Computed values

compound	symmetry	system	method	volume [Å³ per atom]
IrAl0.733Y0.267	Pm-3m	random alloy	r2SCAN	15.2
Ag₀.₂₅Cu₀.₇₅InSe₂	#122	randomly mixed alloy	r2SCAN+rVV10	25.0
GaN₀.₉₂₇As₀.₀₇₃	#216	randomly mixed alloy	r2SCAN	12.0
V0.25Zr0.75N	Fm-3m	random alloy	r2SCAN	11.5
Ti₀.₁₀₃Zr₀.₈₉₇S₂	#164	randomly mixed alloy	r2SCAN+rVV10	22.5
BrH₂Sc	#166	-	r2SCAN+rVV10	13.1
Sr2V0.75Ti0.25O4	I4/mmm	random alloy	r2SCAN+U	13.4
Ba6IrO2	C2/m	-	r2SCAN+rVV10	43.1